{"formula": "KNa(OH)2", "sg": "#140", "xc": "HSE06", "calculated E_g^dir [eV]": 5.48, "calculated band gap including spin-orbit coupling [eV]": 5.41}
{"formula": "Na3MoO3N", "sg": "#31", "xc": "HSE06", "calculated E_g^dir [eV]": 5.22, "calculated band gap including spin-orbit coupling [eV]": 5.06}
{"formula": "HgFe2S2", "sg": "#139", "xc": "HSE06", "calculated E_g^dir [eV]": 1.54, "calculated band gap including spin-orbit coupling [eV]": 1.29}
{"formula": "grattarolaite (Fe3O3(PO4))", "sg": "R3m", "xc": "GW (G0W0@r²SCAN)", "calculated E_g^dir [eV]": 3.41, "calculated band gap including spin-orbit coupling [eV]": 3.40, "spectral weight of the quasiparticle peak at the VBM": 0.72, "quasi-particle pole strength at the conduction band bottom": 0.63}
{"formula": "CaSn2S5", "sg": "#59", "xc": "HSE06", "calculated E_g^dir [eV]": 2.20, "calculated band gap including spin-orbit coupling [eV]": 2.19, "calculated direct gap E_g,dir with spin-orbit coupling included [eV]": 2.19}
{"formula": "Ag2RuO4", "sg": "#12", "xc": "HSE06", "calculated E_g^dir [eV]": 0.83, "calculated band gap including spin-orbit coupling [eV]": 0.42, "calculated direct gap E_g,dir with spin-orbit coupling included [eV]": 0.84}
{"formula": "Sr3CoN3", "sg": "#176", "xc": "HSE06", "calculated E_g^dir [eV]": 1.14}
{"formula": "C32H22O2", "sg": "P-1", "xc": "r²SCAN+rVV10", "calculated E_g^dir [eV]": 1.42}
{"formula": "KSbCl4", "sg": "#15", "xc": "HSE06", "calculated E_g^dir [eV]": 3.53, "calculated band gap including spin-orbit coupling [eV]": 3.49, "calculated direct gap E_g,dir with spin-orbit coupling included [eV]": 3.49}
{"formula": "Mg3HgSe4", "sg": "#31", "xc": "HSE06", "calculated E_g^dir [eV]": 2.57, "calculated band gap including spin-orbit coupling [eV]": 2.45, "calculated direct gap E_g,dir with spin-orbit coupling included [eV]": 2.45}
{"formula": "TlBeCrTe3", "sg": "P21/m", "xc": "r²SCAN+rVV10", "calculated E_g^dir [eV]": 0.94, "calculated band gap including spin-orbit coupling [eV]": 0.40}
{"formula": "MgAlON", "sg": "Pca21", "xc": "GW (G0W0@r²SCAN)", "calculated E_g^dir [eV]": 5.34, "spectral weight of the quasiparticle peak at the VBM": 0.79, "quasi-particle pole strength at the conduction band bottom": 0.84}